- tetragonal Ta4RhAl (space group I422): HSE12s density of states within about 0.2 eV of the Fermi level 0.798 states/eV per atom
- CaCoNiSi2 (space group P42/mmc): vdW-DF-C09 density of states within about 0.2 eV of the Fermi level 0.716 states/eV per atom